{"formula": "a free-standing (-111) film of 6 cation layers cut from monoclinic (P21/c) Hf0.5Zr0.5O2", "case": "Hf and Zr in alternate planes, with 2 H2O taken up on each face, doped with 1 Ti for Hf per 44 Å² cell, dopants in the second cation layer at the face with the higher vacuum level before doping", "xc": "LDA on r²SCAN+rVV10 geometries", "remark": "the same calculation in r2SCAN+rVV10 missed its lab check", "segregation energy from the film's middle (negative if favorable) [eV per Ti]": -0.031}
{"formula": "a free-standing (010) film of 6 cation layers cut from polar orthorhombic (Pca21) HfO2", "case": "polar axis c, 2×1 cell, bare, doped with 1 Ti for Hf per 53 Å² cell, dopants in the outermost cation layer at the face with the higher vacuum level before doping", "xc": "r²SCAN+rVV10", "remark": "this method missed its lab check", "segregation energy from the film's middle (negative if favorable) [eV per Ti]": -0.781}